compound; space group; functional; hole Fermi surface complexity factor (HSE06); smallest principal hole effective mass (HSE06) [m_e]; mh* in the heaviest direction (HSE06) [m_e]; HSE06 minimum direct VB1–VB2 splitting near the VBM [eV]; assured HSE06 complexity factor for holes; assured valence-band density of states effective mass at the HSE06 level [m_e]
Cd₂Ge₂As₃P; #5; hybrid DFT (HSE06); 1.1; 0.13; 0.39; 0.16; 1.1; 0.25